{"formula": "GaS", "case": "nanosheet, under an in-plane biaxial strain of +1.5%", "xc": "DFT (PBEsol)", "calculated E_gap [eV]": 2.0}
{"formula": "TlPbI3", "sg": "Pm-3m", "case": "at 4 GPa", "xc": "PW91", "orientationally averaged effective hole mass (harmonic average) [m_0]": 0.045}
{"formula": "BiO2", "sg": "#136", "xc": "r2SCAN meta-GGA", "near-Fermi-level density of states (DOS, window half-width ≈ 0.2 eV) [states/eV per atom]": 0.358}
{"formula": "ZnSc2O4", "sg": "#227", "case": "biaxial ε_∥ = -1%, (001) plane", "xc": "DFT (PBEsol)", "cell volume per atom [Å3/atom]": 12}